Simulation summary

Calculations on Cu3VO3 (space group P-3) with r2SCAN+U yield a theoretical density of 6.07 g/cc, a signed distance to the hull of all other phases (positive above) of 90 meV per atom and an electronic density of states at the Fermi level N(EF) of 0.09 per eV per atom.
With r2SCAN+U, we obtain for Fe3SnO5F3 (space group Pm) a theoretical density of 5.18 g/cc and a signed distance to the hull of all other phases (positive above) of 27 meV per atom.
Calculations on Ag4CoS3 (space group P-1) with r2SCAN+rVV10 yield a max. atomic moment of 2.21 μB, a magnetisation μ0M of 0.00 T and an energy gain of the FM state over the most stable alternative spin configuration of -55 meV per magnetic atom.
With r²SCAN, we obtain for LiC10 (space group Cmmm) a bulk elastic modulus of 150 GPa.